Relaxed structures from a DFT study of a 6-layer stack of WS2 in AbA BcB CaC AbA CaC BcB stacking; sites lettered from the bottom, anions in capitals

They can include metastable forms, forms that only their symmetry keeps from distorting, and reference structures, such as a clean host or a free molecule. Many lattices were held, and may come from another functional.

A free-standing sheet (12 S and 6 W atoms), relaxed in r2SCAN+rVV10:
18
Lattice="2.7482 -1.5867 0 2.7482 1.5867 0 0 0 49" pbc="T T F"
S 0 0 7.305
W 1.832 0 8.869
S 0 0 10.434
S 1.832 0 13.564
W 3.664 0 15.128
S 1.832 0 16.694
S 3.664 0 19.813
W 0 0 21.377
S 3.664 0 22.942
S 0 0 26.059
W 1.832 0 27.624
S 0 0 29.188
S 3.664 0 32.306
W 0 0 33.871
S 3.664 0 35.436
S 1.832 0 38.565
W 3.664 0 40.13
S 1.832 0 41.695

A free-standing sheet (12 S and 6 W atoms), relaxed in rev-vdW-DF2:
18
Lattice="2.7455 -1.5851 0 2.7455 1.5851 0 0 0 49" pbc="T T F"
S 0 0 7.397
W 1.83 0 8.975
S 0 0 10.555
S 1.83 0 13.606
W 3.661 0 15.185
S 1.83 0 16.765
S 3.661 0 19.816
W 0 0 21.395
S 3.661 0 22.975
S 0 0 26.026
W 1.83 0 27.605
S 0 0 29.184
S 3.661 0 32.235
W 0 0 33.815
S 3.661 0 35.393
S 1.83 0 38.445
W 3.661 0 40.025
S 1.83 0 41.603

A free-standing sheet (12 S and 6 W atoms), relaxed in optB86b-vdW:
18
Lattice="2.7439 -1.5842 0 2.7439 1.5842 0 0 0 49" pbc="T T F"
S 0 0 7.356
W 1.829 0 8.935
S 0 0 10.516
S 1.829 0 13.583
W 3.659 0 15.162
S 1.829 0 16.742
S 3.659 0 19.808
W 0 0 21.387
S 3.659 0 22.968
S 0 0 26.033
W 1.829 0 27.612
S 0 0 29.192
S 3.659 0 32.258
W 0 0 33.838
S 3.659 0 35.417
S 1.829 0 38.484
W 3.659 0 40.065
S 1.829 0 41.644

A free-standing sheet (12 S and 6 W atoms), relaxed in LDA:
18
Lattice="2.7114 -1.5654 0 2.7114 1.5654 0 0 0 49" pbc="T T F"
S 0 0 7.76
W 1.808 0 9.324
S 0 0 10.891
S 1.808 0 13.825
W 3.615 0 15.39
S 1.808 0 16.957
S 3.615 0 19.897
W 0 0 21.462
S 3.615 0 23.029
S 0 0 25.971
W 1.808 0 27.537
S 0 0 29.103
S 3.615 0 32.043
W 0 0 33.61
S 3.615 0 35.175
S 1.808 0 38.109
W 3.615 0 39.676
S 1.808 0 41.24
